Computed values

α-quartz SiO2(0001) with 9.7 geminal silanols per nm² after addition of 4.2 HCl per nm², recoil ejection of HCl from the surface, kick along the outward normal to the group HCl as a whole, which has no covalent bonds to the surface and whose H lies 0.93 Å below the highest atom, 1.44 nm² cell at 0 K / r²SCAN molecular dynamics (remark: not checked against measurements; may be off, as the trajectory didn't conserve energy well) / residual outward E_trans of escaped HCl (est., E_recoil = 0.381 eV): 0.02 eV